DFT results

Crystal, Space group, System, Method, Remark, Result
gaseous PhCOOH, -, name: benzoic acid, CCSD(T)//ωB97X-D3(BJ), -, ionization energy without geometry relaxation 9.69 eV; adiabatic IE 9.44 eV; EA_ad 0.11 eV
amorphous phase of In-Ga-Zn-O with 5:1:3 cation stoichiometry, -, "O atom (bonded to 4 In; 3.26 Å from the defect) at an O vacancy (charge +2; the missing O was bonded to 2 In, 1 Ga and 1 Zn; nearest metals In at 2.3 Å, In at 2.3 Å, Zn at 2.5 Å, Ga at 2.9 Å and In at 3.3 Å)", HSE06 on r²SCAN geometries, such values missed their lab check; a learned potential made the glass; the structure isn't a minimum in HSE06; includes a lasting rearrangement of the glass, ¹⁷O quadrupole coupling constant (C_Q) -2.74 MHz
wz-Al0.83Sc0.17N with a cation-site In concentration of 4.17%, -, "stress-free, one quasi-random Al38Sc8In2N48 cell", r2SCAN, -, √(C_33^D/ρ) 9.57 km/s
fourth transition state in the aqueous cleavage of the Si-Si bond of Si(SiH3)F2-SiH3 (a cluster model of silicon) by HF2⁻ with NH4⁺, -, "3 further explicit waters, etchant at 1 mol/L, its parts already together, associative path; at this point: 2 H transfers", B3LYP-D4/C-PCM, -, length of the Si–Si bond to the leaving group 5.128 Å; absolute value of the imaginary frequency 414 cm-1
Si(100)-(2×1):H with one H per dimer Si atom, -, "recoil ejection of H from the surface, kick along the outward normal to the H atom, which has 1 H-Si bond to the surface and is outermost, 1.18 nm² cell at 0 K", r²SCAN molecular dynamics, not checked against measurements, estimated outward kinetic energy of the ejected H atom after a recoil of 3.724 eV 0.11 eV; estimated outward kinetic energy of the ejected H atom after a recoil of 5.21 eV 1.64 eV
V_O + 2 H near the a-Al2O3/a-InGaZn4O7 interface, -, 0.2 Å into the amorphous Al2O3 from interface 1, HSE06, one site in one model, "net spin magnetic moment in charge state +1 1 μ_B; peak single-atom spin from Hirshfeld population analysis, on H, in the +1 charge state 0.28 μ_B"
aluminum nitride, -, "point defect Cl(N), neutral, Cl relaxed off the site, 1e20 defects/cm³", HSE06 (partly with r²SCAN force constants) + T-matrix and Boltzmann transport, the same calculation in r2SCAN missed its lab check; the change in the bonds probably reaches beyond the atoms calculated, average phonon-defect scattering rate at 2 THz due to force-constant changes only 15 ns⁻¹; average phonon-defect scattering rate at 3 THz due to force-constant changes only 380 ns⁻¹; average phonon-defect scattering rate at 4 THz due to force-constant changes only 240 ns⁻¹; average phonon-defect scattering rate at 6 THz due to force-constant changes only 100 ns⁻¹; average phonon-defect scattering rate at 8 THz due to force-constant changes only 160 ns⁻¹; average phonon-defect scattering rate at 12 THz due to force-constant changes only 200 ns⁻¹
beta-gallium oxide, -, "point defect Mg(Ga), charge +1, spin 1, on the Ga site with 6 O at a mean 2.00 Å, about C1 symmetry, nucleus: Ga with 4 O at 1.81 to 1.92 Å, 1.92 Å from the atom with the most spin", HSE06, -, C_Q(⁶⁹Ga) 37.3 MHz; η_EFG 0.09; spin density integrated over the atom's Voronoi cell -0.006 electrons; atomic s spin population ρ_s (PAW sphere) -0.005 electrons; p-orbital spin population in the atom's PAW sphere -0.010 electrons; integrated d spin density inside the atomic PAW sphere 0.005 electrons
the gas-phase dissociative ionization e⁻ + SiMe2(NHMe) → SiMe2⁺ + NHMe + 2 e⁻, -, -, ωB97M-V//ωB97X-D3(BJ), not checked against measurements, "E_th (thermochemical, 0 K) 10.77 eV"
a-Al2O3 with a surface OH coverage of 7.2 per nm², -, "reaction O-H* + MoOF4 → O-MoOF3* + HF at a full inhibitor layer of bis(dimethylamino)dimethylsilane (bound by SiMe2(NMe2)2 + H* → SiC4H12N* + C2H7N; 1.8 per nm²), 1.11 nm² cell, gas at 10 Pa", transition-state theory on rev-vdW-DF2//r²SCAN+rVV10, not checked against measurements; a higher saddle may lie on the way; one patch of a glass that a learned potential made; the slab has a lower form; with estimated vibrations, "Arrhenius E_a of the reaction from the adsorbed state at 400 °C 0.34 eV; common logarithm of the forward reaction rate coefficient (per second, from the adsorbed state) at 400 °C 10.7; log10 of the backward rate constant (s⁻¹) at 400 °C 10.5; log10 of the reaction probability at 400 °C -0.1"
4H-SiC, P63mc, "Hf on C's site, on the 2b site with 4 Si neighbours at a mean 1.88 Å", r²SCAN with HSE06 band edges, -, most positive thermodynamically stable charge state 3 e; lowest stable defect charge state -1 e
gas-phase dissociative ionization e⁻ + PCl2(OiPr) → PCl2 + OiPr⁺ (rearranged) + 2 e⁻, -, -, B2GP-PLYP-D3(BJ)//ωB97X-D3(BJ), not checked against measurements, "E_th (thermochemical, 0 K) 9.43 eV"